We ran PET-OMAD-S (machine-learned potential) on ordered Sc0.5In0.5N [P4/mmm, no. 123] and found that its shear modulus (Hill average) is 116.5 GPa, its Young's modulus (Hill average) is 288.0 GPa, its energy of mixing from ScN and InN in the Fm-3m structure is 81.38 meV/atom, its Poisson's ratio (Hill average) is 0.236, its longitudinal speed of sound in a polycrystal is 7.178 km/s and its transverse speed of sound in a polycrystal is 4.220 km/s.
When zinc-blende cadmium oxide is calculated with GGA-PBEsol (remark: doubtful), the shear modulus (Hill average) is 14.07 GPa, the Young's modulus (Hill average) is 40.41 GPa, the elastic constant C11 is 111.4 GPa, the elastic constant C12 is 101.9 GPa, the elastic constant C44 is 27.86 GPa and the Poisson's ratio (Hill average) is 0.436.